Sc5Tl2B8 (R-3m) by r²SCAN+rVV10 => mean atomic volume 12.6 Å3/atom
MgZr3Bi2 (P4/nmm) by r²SCAN+rVV10 => mean atomic volume 23.9 Å3/atom
AlIrCl6 (P2/c) by r²SCAN+rVV10 => mean atomic volume 22.1 Å3/atom
Hf2N2Se (P-3m1) by r2SCAN => mean atomic volume 15.0 Å3/atom
Co2Ge3Sm3 (Cmcm) by r2SCAN => mean atomic volume 20.1 Å3/atom
Ag3Al5S9 (P1) by r2SCAN => mean atomic volume 21.5 Å3/atom
BiCsO6RaTe (P42/mmc) by PBEsol => mean atomic volume 15.9 Å3/atom
CuHTe (P213) by r²SCAN+rVV10 => mean atomic volume 20.8 Å3/atom